Calculated properties

crystal & symmetry & case & functional & remark & result \\
\hline
splitting of surface-bound N$_2$H$_4$ into 2 surface-bound NH$_2$ fragments on molybdenum(321) with a pre-existing chlorine coverage of 7.2 atoms per nm² & - & surface cell area 1.11 nm² & harmonic transition-state theory on r²SCAN+rVV10//rev-vdW-DF2 & the same calculation in rev-vdW-DF2 missed its lab check on clean surfaces' barriers; any barrier to entering the layer is left out & log10(s$_r$) at 300 °C, with s$_r$ the reactive sticking coefficient without blocking by the layer 0.0 \\
cubic BN & - & B$_{\mathrm{N}}$ center, charge +1, spin 1/2, about Cs symmetry, nucleus: N with 4 B at 1.52 to 1.58 Å, 2.64 Å from the atom with the most spin, mean of 2 alike & PBEsol on HSE06 geometries & the ground state is unsure; the sign means little, as η is near 1 & ¹⁴N quadrupole coupling constant e²qQ/h 0.31 MHz \\
palladium silicide (PdSi) & Pnma, #62 & unsupported nanowire of diameter 0.87 nm with its axis along [010], made, longitudinal transport at 300 K, one 14-atom Pd$_7$Si$_7$ unit per period & PBEsol + non-self-consistent spin-orbit coupling on rescaled r²SCAN geometries & not checked against measurements & ballistic conductance at E − E$_F$ = -0.2 eV 4.05 G₀; ballistic conductance at E − E$_F$ = -0.1 eV 2.61 G₀; ballistic conductance at E − E$_F$ = +0.1 eV 5.14 G₀; ballistic conductance at E − E$_F$ = +0.2 eV 4.08 G₀ \\
clean Ta(110) & - & C atom (in C3H7O; bonded to H, O and 2 C) of reacted iPrOH (split into C3H7O (on Ta) and H (on Ta)), θ = 0.81 nm⁻² & PBEsol ΔSCF on r²SCAN+rVV10 geometries & not checked against measurements; other products may be lower & core-level C 1s binding-energy shift (relative to C bonded to H, O and 2 C in gaseous iPrOH, after adding the adsorbate-free surface's work function) -1.04 eV \\
clean (100) facet of TiN & - & ordered monolayer of the sulfonic acid C4H10O3S (R-SO3H → RSO3* + ½ H2, R = butyl), coverage 3.74 molecules nm⁻², 1 per surface cell & optB88-vdW on rev-vdW-DF2 geometries & this kind of calculation missed its lab check; such changes were mostly too negative; noisy by about 0.05 eV & work function shift ΔΦ on coating 1.12 eV \\
amorphous Ta2O5 with 4.7 OH per nm² & - & Ta atom (in C8H20N2OTa; bonded to 2 N and O, and to O of the surface) of the adsorbed product of the step O-Ta(NtBu)(NEt2)2* + H2O → O-Ta(NtBu)(NEt2)(OH)* + HNEt2 (earlier: Ta(NtBu)(NEt2)3 binds at O-H and loses NEt2 as HNEt2), coverage 0.79 per nm² & HSE06 ΔSCF on r²SCAN+rVV10 geometries & its lab check passed, but had no case like this; one small patch, and a learned potential made the glass; the surface is metastable, as it has a lower form; the product may have lower forms; less sure for a transition metal in a compound & E$_B$(Ta 4f7/2) − E$_B$(substrate Ta 4f7/2) -1.73 eV \\
aqueous cleavage of the Si-Si bond of Si(OH)-Si at a corner of a ten-atom cage cut from silicon and capped with H, as on a (111) face (a cluster model of silicon) by water (helped by H3PO4) & - & with 3 extra explicit water molecules and 1 M etchant, via an associative route & ωB97M-V/SMD//B3LYP-D4 & this method missed its lab check; in ωB97M-V/SMD it lies below a neighboring minimum, so is no barrier from that side & Gibbs free energy of TS3 (2 H transfers) relative to the separated reactants at 25 °C 100.0 kJ mol⁻¹ \\
gaseous Fe(acac) & - & name: (acetylacetonato)iron & binary-encounter-Bethe (BEB) theory on G0W0 levels//ωB97X-D3(BJ) & not checked against measurements; a ground state's spin is unsure & ionization rate constant K$_{iz}$ for Maxwellian electrons at T$_e$ = 2 eV 1.2e-15 m³/s; ionization rate constant K$_{iz}$ for Maxwellian electrons at T$_e$ = 3 eV 6.1e-15 m³/s; ionization rate constant K$_{iz}$ for Maxwellian electrons at T$_e$ = 5 eV 3e-14 m³/s; ionization rate constant K$_{iz}$ for Maxwellian electrons at T$_e$ = 10 eV 1.4e-13 m³/s \\
Al7 B1 N8 & Cm, #8 & Re$_{\mathrm{B}}$ center, ordered alloy & HSE06 & - & closest rhenium–nitrogen distance, charge state -2 2.21 Å; off-centre displacement of the Re atom at charge -2 0.51 Å \\
crystalline ZnSe (F-43m) containing 6.25 As_Se impurities per hundred Se sites (1.4×10²¹ cm⁻³) & - & periodic charge-neutral doping, pristine r2SCAN lattice constants, SOC not included & LAK on r²SCAN geometries & not checked against measurements & cell volume times rms matrix element of the dopant potential between valence states separated by 0.78 Å⁻¹ and lying 0.21 eV from the band edge 150 eV Å³ \\
Si(111), with one OH on each top Si atom & - & reaction O-H* + InMe3 → O-InMe2* + CH4 (first ligand exchange), 1.15 nm² supercell & transition-state theory on r²SCAN+rVV10 & this method missed its lab check on barriers & log10 of the pseudo-first-order rate constant (s⁻¹) for reaction of a free site with the gas at 1 Torr and 100 °C 2.4; log10 of the pseudo-first-order rate constant (s⁻¹) for reaction of a free site with the gas at 1 Torr and 200 °C 1.7; log10 of the pseudo-first-order rate constant (s⁻¹) for reaction of a free site with the gas at 1 Torr and 300 °C 1.2; log10 of the pseudo-first-order rate constant (s⁻¹) for reaction of a free site with the gas at 1 Torr and 400 °C 0.9; base-10 logarithm of the forward reaction rate constant (s⁻¹) from the adsorbed complex at 100 °C 5.5; base-10 logarithm of the forward reaction rate constant (s⁻¹) from the adsorbed complex at 200 °C 7.0 \\
cyclopentadienyl adsorbates on rhodium (100) & - & surface cell area 1.16 nm² & RPBE//rev-vdW-DF2 & not checked against measurements & average formation energy per adsorbate with respect to CH$_4$ and H$_2$ gases, 0.9 adsorbates/nm² 5.10 eV; average formation energy per adsorbate with respect to CH$_4$ and H$_2$ gases, 1.7 adsorbates/nm² 5.18 eV; average formation energy per adsorbate with respect to CH$_4$ and H$_2$ gases, 2.6 adsorbates/nm² 5.43 eV; average formation energy per adsorbate with respect to CH$_4$ and H$_2$ gases, 3.4 adsorbates/nm² 5.58 eV \\
magnesium oxide (MgO) & Fm$\bar{3}$m, #225 & (B$_{\mathrm{Mg}}$–F$_{\mathrm{O}}$) defect complex, charge state -1, total spin 1/2, point group approx. Cs & PBEsol on HSE06 geometries & - & combined contribution of all boron atoms to the net spin magnetisation 0.60 electrons; combined contribution of all fluorine atoms to the net spin magnetisation 0.02 electrons; combined contribution of all magnesium atoms to the net spin magnetisation 0.14 electrons; combined contribution of all oxygen atoms to the net spin magnetisation 0.25 electrons \\
amorphous oxide with a metal composition of In:Ga:Zn = 1:3:2 & - & O atom (bonded to 2 Ga and 2 Zn; 3.33 Å from the defect) at interstitial H (charge -1; as a hydroxyl; nearest metals Ga at 2.4 Å, Zn at 2.5 Å, In at 2.6 Å, Zn at 2.8 Å and Zn at 2.8 Å) & r2SCAN & not checked against measurements; a learned potential made the glass; metals trap two of the electrons, and in HSE06 such forms are almost never as stable as charge +1; without the cell's charged background, about 0.2 eV higher per unit of positive charge; with the core hole its sign may differ & initial-state O 1s core-level shift (CLS) from the mean O binding energy in the defect-free film 0.63 eV; initial-state ΔBE(O 1s) vs. the same atom without the defect 0.14 eV \\
amorphous Ga-Zn-O with Ga:Zn = 1:5 & - & Zn atom (bonded to 3 O; to 4 O without the defect; 1.86 Å from the defect) at an O vacancy (charge +2; the missing O was bonded to 4 Zn; nearest metals Zn at 1.6 Å, Zn at 1.9 Å, Zn at 2.2 Å, Zn at 2.5 Å and Zn at 3.1 Å) & r2SCAN & not checked against measurements; a learned potential made the glass; includes a lasting rearrangement of the glass; without the cell's charged background, about 0.2 eV higher per unit of positive charge; with the core hole its sign may differ & initial-state Zn 1s core-level shift (CLS) from the mean Zn binding energy in the defect-free film 0.35 eV; initial-state ΔBE(Zn 1s) vs. the same atom without the defect 0.22 eV \\
(0001)-oriented wurtzite AlN between shorted (111)-oriented platinum electrodes & - & 8 cation planes thick, fcc Pt strained to fit the film, abrupt single-domain model, with 2/3 N added for each outermost cation at its top interface, polarized toward the top interface, planes counted from the interface that the polarization points away from & r²SCAN+rVV10 & not checked against measurements; an electrode reconstructed & local density of states at the Fermi energy in cation plane 1 0.0065 per eV per cation; local density of states at the Fermi energy in cation plane 2 0.0011 per eV per cation; local density of states at the Fermi energy in cation plane 3 0.00013 per eV per cation; local density of states at the Fermi energy in cation plane 4 1.7e-05 per eV per cation; local density of states at the Fermi energy in cation plane 5 1.4e-05 per eV per cation; local density of states at the Fermi energy in cation plane 6 0.00013 per eV per cation \\